| Formula | Space group | Case | Theory | Remark | Result |
|---|---|---|---|---|---|
| triclinic FrRuCl₄F₂ | P1̄ | - | GGA-PBEsol | not the ground state | Hill-averaged shear modulus GH 3.23 GPa; isotropic Young's modulus in the Voigt–Reuss–Hill (VRH) scheme 8.34 GPa; maximum phonon frequency at Γ (simulation cell) 601.0 1/cm; highest spin moment of any atom 1.545 μB; VRH Poisson's ratio 0.292; longitudinal sound velocity vl (polycrystalline) 1.644 km s⁻¹ |
| orthorhombic ordered InAs₀.₄Sb₀.₆ | Imm2 | - | LDA | - | mean atomic volume 31 A^3/atom |
| TaZnGaSi | I-4m2 | - | HSE | - | incompressibility 148 GPa |
| rhombohedral MnSiO₃ | R3̄ | - | r²SCAN | - | wavenumber of the lowest-lying optical phonon at the Brillouin zone centre (negative if imaginary) 175.6 1/cm |
| monoclinic Sc₄InAlN₆ | C2/m | - | AM05 | - | computed min. direct gap 1.583 eV |
| monoclinic MgZnHg₄Se₄Te₂ | Cm | pressurized to 8 GPa | HSE | - | computed bandgap 1.4 eV |
| rhombohedral Sc₅Al₂N₇ | R3̄m | (0001) biaxial strain, ε = +0.5% | GGA-PBEsol | - | computed min. direct gap 1.244 eV |
| B2 PdAl | Pm3̄m | (001) biaxial strain, ε = +1.2% | GGA-PBEsol | doubtful: the k-mesh, or the interpolation on it, may be too coarse | wavenumber of the lowest-lying optical phonon at the Brillouin zone centre (negative if imaginary) 232.2 1/cm |